Within r2SCAN+rVV10, a free-standing (112) slab of tetragonal (P42/nmc) HfO2 with 8 cation layers (indexed on a 3.6 × 3.6 × 5.2 Å cell, 2×1 cell, bare) (remark: not checked against measurements; only metastable; rough) is found to have a triplet energy relative to the singlet of 4.6 eV. Within HSE06 + transition-state theory with r2SCAN prefactors, interstitial H in amorphous Ga-Zn oxide (Ga:Zn = 2:1) (168-atom sample no. 5) (remark: a learned potential made the glass; the activation energy is too high, to judge by measurements) is found to have a common logarithm of the defect's effective diffusion coefficient in cm² s⁻¹, 100 °C, EF = EC, trapping at charge -1 included of -25.1, a common logarithm of the defect's effective diffusion coefficient in cm² s⁻¹, 200 °C, EF = EC, trapping at charge -1 included of -20.0, a common logarithm of the defect's effective diffusion coefficient in cm² s⁻¹, 300 °C, EF = EC, trapping at charge -1 included of -16.7 and a common logarithm of the defect's effective diffusion coefficient in cm² s⁻¹, 400 °C, EF = EC, trapping at charge -1 included of -14.4.